First-principles data

1. gold: PW91 elastic constant C44 25.82 GPa; vs measured: C44 43.6 GPa (single crystal, 298 K)
2. PtZrS4 (P2/m), -1% biaxial strain in the (100) plane: PBE+D3(BJ) E(ε) − E(0) 1.979 meV per atom, avg. in-plane stress (+ = tension) -1.467 GPa